Simulation summary

Ba₂HfO₄ (I4/mmm, tetragonal), neutral Ba self-interstitial (Baᵢ), 35-atom cell, from the pure elements by SevenNet-0 (machine-learned potential) → E_form 3.71 eV
Hf3ZrN4 (P4/mmm), neutral Zr vacancy, 32-atom cell, from the pure elements by r²SCAN → E_form 2.06 eV
LiCoAs (P4/nmm), neutral As-on-Li antisite, 24-atom cell, from the pure elements by PW91 (remark: doubtful: it includes the strain energy of another functional's geometry) → E_form 2.20 eV
CaO₂Zn (P3m1, trigonal), neutral Zn self-interstitial (Znᵢ), 36-atom cell, from the pure elements by LDA (remark: doubtful: it includes the strain energy of another functional's geometry) → E_form 0.17 eV
O₃W (Pm3̄m, cubic), neutral O self-interstitial (Oᵢ), 32-atom cell, O-rich by r²SCAN → E_form 3.43 eV
ordered Cd₀.₅Zn₀.₅O (P3m1, trigonal), neutral missing O atom (v_{O}) (next to 1 Cd and 3 Zn), 32-atom cell, from the pure elements by r²SCAN → E_form 3.66 eV
AlAsC₂Ti₄ (P6̄m2, hexagonal), neutral Al-on-As antisite (Al_{As}), 32-atom cell, from the pure elements by SevenNet-0 (machine-learned potential) → E_form 0.53 eV
Cd₃Hg₃SSe₅ (P3m1, trigonal), neutral S-on-Hg antisite (S_{Hg}) (site 2 of 3), 36-atom cell, from the pure elements by PET-OMat-S (machine-learned potential) → E_form 1.84 eV
Al₂F₈KRb (Cmmm, orthorhombic), neutral missing F atom (v_{F}) (site 3 of 3), 24-atom cell, from the pure elements by SevenNet-l3i5 (machine-learned potential) → E_form 5.99 eV
ordered AlAs₀.₅Sb₀.₅ (C222, orthorhombic), neutral missing Sb atom (v_{Sb}) (site 1 of 2), 24-atom cell, from the pure elements by PBEsol → E_form 3.24 eV
Bi₂O₂Se (I4/mmm, tetragonal), neutral missing Bi atom (v_{Bi}), 25-atom cell, from the pure elements by SevenNet-l3i5 (machine-learned potential) → E_form 3.64 eV
GeHf₂O₈Si (I4̄, tetragonal), neutral Si-on-Hf antisite (Si_{Hf}) (site 1 of 2), 24-atom cell, from the pure elements by revTPSS (remark: doubtful: it includes the strain energy of another functional's geometry) → E_form 5.29 eV